DFT results

1. AlB2-type niobium diboride: PBEsol+DMFT largest lasting moment of a d shell in the paramagnet 0.029 μB, largest instantaneous moment of a d shell 1.678 μB, mass enhancement of the quasiparticles 1.063
2. orthorhombic Mo2Sn3Ge in Fmm2: PBEsol+DMFT largest lasting moment of a d shell in the paramagnet 0.134 μB, largest instantaneous moment of a d shell 1.740 μB, mass enhancement of the quasiparticles 1.106